Simulation summary

Crystal  Space group  Case  Theory  Remark  Result
amorphous InGaZnO4 quenched at 270 K/ps  -  H atom (of a hydroxyl; nearest O at 0.977 and 1.81 Å; its O has Zn at 2.15 Å (which has 3 O), In at 2.18 Å (6 O), In at 2.37 Å (5 O)) at interstitial H (charge -1; as a hydroxyl; nearest metals Ga at 2.4 Å, In at 2.5 Å, Zn at 2.5 Å, In at 2.8 Å and In at 2.8 Å)  LAK on r2SCAN geometries  such values missed their lab check, which had only other elements; a learned potential made the glass; metals trap two of the electrons, and in HSE06 such forms are almost never as stable as charge +1; includes a lasting rearrangement of the glass  quadrupole coupling C_Q of ²H 0.255 MHz; field-gradient asymmetry η 0.03
polar orthorhombic hafnium oxide  Pca21  Mg interstitial  DD-RSH-CAM  the carriers may be the host's own; a lower state may be missing; this method missed its lab check  transition level above valence band (+2/0) 5.73 eV; transition level below conduction band (+2/0) 1.38 eV
a-InGaO (In:Ga = 1:2)  -  O atom (bonded to 2 In and 2 Ga; 3.28 Å from the defect) at interstitial H (charge -1; as a hydroxyl; nearest metals Ga at 2.4 Å, In at 2.5 Å, In at 2.8 Å, Ga at 2.9 Å and Ga at 3.0 Å)  LAK on r2SCAN geometries  such values missed their lab check; a learned potential made the glass; it may ionize in a larger cell; metals trap two of the electrons, and in HSE06 such forms are almost never as stable as charge +1  quadrupole coupling C_Q of ¹⁷O 1.52 MHz
a rearranged form of bare C54-TiSi2(001), after adsorbing 3.8 H per nm²  -  1.57 nm² cell  r2SCAN+rVV10  -  number of broken back bonds in the cell 0.0
breakdown of RhH(PF3)4 already adsorbed on rhodium (111) into RhH(PF3)3* and PF3*  -  -  harmonic transition-state theory on rev-vdW-DF2  this method missed its lab check on barriers; no saddle was found on the path  log10 of the backward rate constant in s⁻¹ (300 °C, per site at unit coverages) -10.0; log10 of the reaction probability per collision from the gas (300 °C) 0.0
Cu(111) with adsorbed SiBr4 and no other surface species or termination layer  -  coverage 1.14 per nm², reacted: split into SiBr3 (on Cu) and Br (on Cu), 1 Br-Si bond opened  rev-vdW-DF2  the same calculation in r2SCAN+rVV10 missed its lab check; other products may be lower  reactive adsorption energy from the gas (negative if exothermic) -1.84 eV
H-saturated Si(110) (one H bonded to each top Si atom) after 6.4 H per nm² has been adsorbed  -  removal of one surface atom as SiH2(g), in-plane supercell area: 1.25 nm2  HSE06//r2SCAN+rVV10  not checked against measurements; a rebuilt layer, which a real surface needn't reach; an upper bound  removal energy (at the easiest site found, with any ligands taken from the surface) 2.61 eV
bilayer of a-HfO2 on top of a-Al2O3  -  O atom (bonded to 1 H at 0.96 Å and 2 Al at 1.89 to 1.99 Å; bonded to the added H; 2.6 Å into the amorphous Al2O3 from the interface) at interstitial H (charge +1; 1.9 Å into the amorphous Al2O3 from the interface) in a stack  HSE06 ΔSCF  atoms' shifts narrowly missed their lab check; one small model of the interface; the band offset between the layers probably has the wrong sign  core-level O 1s binding-energy shift (relative to the mean line inside the amorphous HfO2 without the defect) 3.31 eV